First-principles data

Carbon trapped by the titanium vacancy in RuTi in Pm3̄m was studied in RPBE on rescaled r2SCAN geometries (remark: not checked against measurements), where its log10 of the vacancy-to-host-atom ratio at which half of the carbon is trapped at 100 °C equals -3.4, its log10 of the vacancy-to-host-atom ratio at which half of the carbon is trapped at 400 °C equals -2.3 and its log10 of the vacancy-to-host-atom ratio at which half of the carbon is trapped at 800 °C equals -1.9.
Within RPBE on rescaled r2SCAN geometries, carbon trapped by the molybdenum vacancy in Mo₃Al in Pm3̄n (remark: not checked against measurements) is found to have a log10 of the vacancy-to-host-atom ratio at which half of the carbon is trapped at 100 °C of -22.3, a log10 of the vacancy-to-host-atom ratio at which half of the carbon is trapped at 400 °C of -12.7 and a log10 of the vacancy-to-host-atom ratio at which half of the carbon is trapped at 800 °C of -8.3.